monoclinic VAg$_{3}$F$_{7}$ (Cm) by MS-PBEl → magnetic moment 0.09 μB per atom
cubic PtCoAs (F$\bar{4}$3m) by MS-B86bl → magnetic moment 0.28 μB per atom